PBE predicts that cubic ZrN has a formation energy per atom of -1.81 eV per atom. As measured, it has a formation enthalpy of -365.5 kJ/mol (298 K).

PBEsol gives trigonal VHf2N3 (P-3m1, #164) (remark: doubtful: it includes the strain energy of another functional's geometry) a formation energy per atom of -1.67 eV per atom.

r2SCAN predicts that orthorhombic SnSi3C2Ge2 (Pmm2, #25) (+1% biaxial strain in the (001) plane) has an average volume per atom of 16.8 Å³/atom.

rigid-ion Morse (force field) gives orthorhombic SnTi2Ba3O9 (Cmmm, #65) (remark: without LO-TO splitting) an ω_max(Γ) of 696 cm-1.

LDA predicts that rhombohedral Al5Mo (R-3c, #167) has a computed VBM–CBM gap of 0.00 eV.

LDA gives tetragonal SnRuSr2O6 (I4/m, #87) (remark: not the ground state) an average volume per atom of 12.4 Å³/atom.

PBE+D3(BJ) predicts that trigonal MoWTa2Se8 (P3m1, #156) (-0.75% uniaxial strain along [11-20]) has a density of states within about 0.4 eV of the Fermi energy of 0.353 states/eV per atom, an E(ε) − E(0) of 0.625 meV per atom and a longitudinal stress in uniaxial tension (+) or compression (−) of -1.222 GPa.

r2SCAN gives triclinic In4NPAs2 (P1, #1) (P1 order with 50% unlike pairs) a formation energy per atom of -0.19 eV per atom.